Calculated properties

Within HSE06, 6H-CsMnF3 is found to have a calculated energy band gap of 5.69 eV.
Within r2SCAN, Li2Bi(CO3)(PO4) [P21] is found to have a minimum carbon–oxygen bond distance d_min of 1.26 Å, a minimum phosphorus–oxygen bond distance d_min of 1.54 Å, a minimum lithium–oxygen bond distance d_min of 1.91 Å and a minimum bismuth–oxygen bond distance d_min of 2.28 Å.
Within r²SCAN+U shifted to the HSE06 gap, ZnMnF6 [R-3] is found to have a refractive index for 589 nm light polarised normal to the c axis of 1.72 and a refractive index along the c axis at 589 nm of 1.73.
Within r²SCAN+U, Fe4OF6 [No. 15] is found to have a conduction-band effective mass of 0.58 m_0.